Simulation summary

According to HSE06, rhombohedral In2Ga2N3Sb (R3m) has a mean atomic volume of 17.2 Å³/atom.